Calculated properties

r²SCAN molecular dynamics gives one impact of a neutral 35 eV Ar atom on F- and NH-containing amorphous Si<sub>3</sub>N<sub>4</sub> after atomic rearrangement (normal incidence, aimed at a point 0.1 Å from the middle of the widest gap between the top atoms, trajectory passing 0.24 Å from H 1.7 Å below the top and 0.37 Å from N 2.5 Å below the top, slab at 0 K, at peak force on the projectile) (remark: one trajectory, not a mean; a learned potential made the glass) a net force on the projectile of 25.2 eV/Å, a distance between the projectile and the nearest N atom of 1.69 Å and a projectile KE of 15.73 eV. r²SCAN molecular dynamics gives one impact of a neutral 25 eV Ar atom on aminated monoclinic HfO2(001), with 3.8 bridging NH2 and 3.8 bridging OH per nm², after adding 3.8 HF per nm² (normal incidence, impact parameter 0.12 Å to F (0.3 Å above the top) and 1.94 Å to Hf (0.8 Å below the top), slab at 0 K, at the instant of peak force on the projectile) (remark: one trajectory, not a mean) a net force on the projectile of 29.0 eV/Å, a distance between the projectile and the nearest F atom of 1.55 Å and a projectile depth below the topmost host atom (negative if above) of -1.57 Å.